Calculated properties

* Br1 O4 W1 Y1 (space group P1̄): r²SCAN+rVV10 volume 18 A^3/atom
* C6 Na1 (space group P6₃/mmc), compare: mixture: PBEsol GGA-PBEsol atomic volume 10.64 A^3/atom, E_form at the PBEsol level 0.014 eV per atom
* Nb9Se (space group P4/nmm), no spin: r²SCAN+rVV10 mass density 8.33 g/cm³, cohesive energy Ec 6.55 eV per atom, density of states at the Fermi energy 1.07 per eV per atom
* Li7Ag2Bi3 (space group Imm2): r2SCAN enthalpy of formation -0.5 eV per atom
* Au6 Ga3 Rh2 (space group I4/mmm): r2SCAN mass density 15.15 g/cm³, E_hull (compound itself excluded from the hull) 45 meV/atom, cohesive energy Ec 3.89 eV per atom, density of states at the Fermi energy 0.32 per eV per atom
* Au4 Gd1 Zn2 (space group I4/mmm): r2SCAN magnetic moment per atom 1.0 μB/atom
* Al1 C2 Na1 O6 (space group R32): HSE06 calculated electronic band gap 6.1 eV
* Br1 Cl2 P1 (space group Pnma): PBE+D3 calculated minimum direct band gap 3.67 eV
* CsC8P (space group Pnma): r²SCAN+rVV10 shear modulus 23 GPa, Young's modulus E 60 GPa
* Cs3FeO4 (space group P-42m): r²SCAN+U magnetic moment per atom 0.0 μB/atom
* Li2ScInBr6 (space group P-3): r²SCAN+rVV10 volume 28 A^3/atom
* LaMg2Ni (space group Cmcm): PBE K0 51 GPa
* Li2 O3 Os1 (space group C2/m): r2SCAN mass density 7.84 g/cm³, cohesive energy Ec 4.94 eV per atom
* C1 Co4 Fe4 (space group I4/mmm): r2SCAN enthalpy of formation 0.0 eV per atom
* ordered AgTe₂I₀.₅Br₀.₅ (space group C2): HSE06 calculated electronic band gap 1.5 eV
* H4 Na2 Pt1 (space group P4/mmm): r2SCAN enthalpy of formation -0.4 eV per atom